Simulation summary

formula  space group  theory  remark  ΔEf [eV/atom]  observed
Nb4CN3  Cmmm  vdW-DF  -  -1.06  -
W2MoO9  Cmmm, #65  DFT-r2SCAN  doubtful: it includes the strain energy of another functional's geometry  -2.18  -
KYF4  R-3m  DFT-r2SCAN  doubtful: it includes the strain energy of another functional's geometry  -4.02  -
TiSiC2  P63mc, #186  DFT-PBEsol  doubtful: it includes the strain energy of another functional's geometry  -0.07  -
NbWO5  Amm2, #38  DFT-PBEsol  -  -2.42  -
Cr2Nb2C3  I4/mmm  DFT (LDA)  doubtful: it includes the strain energy of another functional's geometry  -0.11  -
Ti5MoC6  C2/m  DFT-PBE  -  -0.83  -
Ca5As3H  P63/mcm, #193  DFT (LDA)  doubtful: it includes the strain energy of another functional's geometry  -1.29  -
LuSbAs  C2, #5  TPSS  doubtful: it includes the strain energy of another functional's geometry  -0.80  -
NbSi2C3  P3m1, #156  r2SCAN+rVV10  -  0.45  -
ordered Si0.3Ge0.7  Cm, #8  optB88-vdW  -  0.02  -
PbZrO3  Pnma, #62  SevenNet-l3i5 (machine-learned potential)  -  -2.43  -
Al3P2As  P-3m1, #164  DFT-r2SCAN  -  -0.34  -
MoReTe4  P-6m2  DFT-PBE  doubtful: it includes the strain energy of another functional's geometry  0.06  -
NiSi2  I4/mmm  SevenNet-l3i5 (machine-learned potential)  doubtful: it relaxed to a cell whose proportions differ from the given one's by over 8%  -0.06  NiSi2 (Fm-3m): formation enthalpy -87 kJ/mol
MoNi15Al4  P4/mmm, #123  DFT-PBE  -  -0.37  -
Nb2ZrN3  P-3m1, #164  MACE-MPA-0 (machine-learned potential)  -  -1.30  -
ordered Ga0.75Al0.25Sb  Pc, #7  DFT (LDA)  -  -0.12  -
BaZn2PAs  P4mm, #99  DFT-r2SCAN  -  -0.71  -
GeSe  Cmcm  PET-OMat-S (machine-learned potential)  doubtful: it includes the strain energy of another functional's geometry  -0.19  GeSe (Pnma): formation enthalpy -50.3 kJ/mol (298.15 K, fluorine combustion calorimetry)
ordered Hf0.25Zr0.75N  C2/m, #12  DFT-r2SCAN  -  -2.00  -
PrFeIrSi2  P4/nmm, #129  DFT-PBE  -  -0.72  -
InGa5N6  Cm  PET-OMAD-S (machine-learned potential)  -  -0.48  -
SrCo4B  Pnma, #62  DFT-PBE  -  0.05  -